DFT results

Compound & Symmetry & System & Theory & Remark & Result \\
\hline
Ga$_4$MgSr(11-20) surface & #191 & 9.1 Å slab & mBEEF & doubtful & density of states within about 0.2 eV of the Fermi energy 0.439 states/eV per atom \\
TiW2Mn & F-43m & (110) surface, 4.3 Å film & rMS-RPBEl & - & density of states within about 0.2 eV of the Fermi energy 1.000 states/eV per atom \\
Ge$_2$YZn$_2$(110) surface & #63 & 7.8 Å slab & r2SCAN+SOC & - & density of states within about 0.2 eV of the Fermi energy 0.397 states/eV per atom \\
Cu$_2$PSe$_4$(101) surface & #121 & 4.8 Å slab & HISS & - & density of states within about 0.2 eV of the Fermi energy 0.466 states/eV per atom \\
CoNi$_4$(110) surface & #87 & 7.8 Å slab & PBEsol & - & density of states within about 0.2 eV of the Fermi energy 1.401 states/eV per atom; spin polarization around the Fermi energy -74.02 %; maximum spin magnetic moment on a single atom 1.783 μ_B \\
Nb2CN & Cmc21 & (110) surface, 8.2 Å film & MS-B86bl & - & density of states within about 0.2 eV of the Fermi energy 0.534 states/eV per atom \\
GeIn$_2$(110) surface & #225 & 7.2 Å slab & r²SCAN & doubtful & density of states within about 0.2 eV of the Fermi energy 0.477 states/eV per atom \\
AsC$_2$Hf$_4$S(11-20) surface & #187 & 5.0 Å slab & optB88-vdW & - & density of states within about 0.2 eV of the Fermi energy 0.574 states/eV per atom \\
GaGe$_2$Sb(110) surface & #122 & 10.4 Å slab & r²SCAN & - & density of states within about 0.2 eV of the Fermi energy 0.126 states/eV per atom \\
Ca$_2$InZn$_3$(010) surface & #8 & 4.5 Å slab & PBEsol & - & density of states within about 0.2 eV of the Fermi energy 0.727 states/eV per atom \\
Pd8Au2Te & C2/m & (110) surface, 3.9 Å film & r²SCAN & - & density of states within about 0.2 eV of the Fermi energy 1.014 states/eV per atom \\
VGa3 & I4/mmm & (100) surface, 5.5 Å film & HSE06 & doubtful: the cell may not be fully relaxed & density of states within about 0.2 eV of the Fermi energy 0.356 states/eV per atom; spin polarization around the Fermi energy -48.57 %; maximum spin magnetic moment on a single atom 2.203 μ_B \\
GaLa$_2$Te(001) surface & #63 & 13.1 Å slab & mBEEF & - & density of states within about 0.2 eV of the Fermi energy 0.804 states/eV per atom \\
IrCoGa2 & P4/mmm & (110) surface, 6.3 Å film & r²SCAN & - & density of states within about 0.2 eV of the Fermi energy 0.348 states/eV per atom; spin polarization around the Fermi energy 12.21 %; maximum spin magnetic moment on a single atom 1.702 μ_B \\
Pd$_3$V$_2$ & #139 & - & LDA & - & density of states within about 0.2 eV of the Fermi energy 0.985 states/eV per atom \\
La$_2$Pd$_6$Zn(10-10) surface & #164 & 9.9 Å slab & HSE06 & - & density of states within about 0.2 eV of the Fermi energy 0.267 states/eV per atom \\
HfIr$_2$Sc & - & (100) slab, ≈9-Å-thick layer, film plane {110} in the underlying cubic frame, outermost Ir exchanged for Pt & PBEsol & - & density of states within about 0.2 eV of the Fermi energy 0.526 states/eV per atom \\
Al$_2$BaPt(11-20) surface & #160 & 4.4 Å slab & r²SCAN & - & density of states within about 0.2 eV of the Fermi energy 0.799 states/eV per atom \\
RhPtNi2 & P4mm & - & PBEsol & - & density of states within about 0.2 eV of the Fermi energy 1.819 states/eV per atom; ⟨v$_F$⟩ 2.384 10⁵ m/s; spin polarization around the Fermi energy -16.30 %; maximum spin magnetic moment on a single atom 0.475 μ_B \\
Nb2Fe & I4/mmm & (100) surface, 6.2 Å film & PBEsol & - & density of states within about 0.2 eV of the Fermi energy 1.233 states/eV per atom; spin polarization around the Fermi energy -3.69 %; maximum spin magnetic moment on a single atom 1.376 μ_B \\
SrLaAu3 & Cmcm & (001) surface, 4.6 Å film & r2SCAN+rVV10 & - & density of states within about 0.2 eV of the Fermi energy 0.670 states/eV per atom \\
Nb3Ru & - & (010) film, about 9 Å thick ({110} on the underlying cubic axes), with Ta for the outermost Nb & PBEsol & - & density of states within about 0.2 eV of the Fermi energy 0.808 states/eV per atom \\
In$_3$NiSn$_2$Y$_3$ & #189 & - & r²SCAN & - & density of states within about 0.2 eV of the Fermi energy 0.543 states/eV per atom \\
FeRu$_3$Sc$_4$(100) surface & #139 & 4.5 Å slab & r²SCAN & doubtful & density of states within about 0.2 eV of the Fermi energy 0.727 states/eV per atom; spin polarization around the Fermi energy -27.01 % \\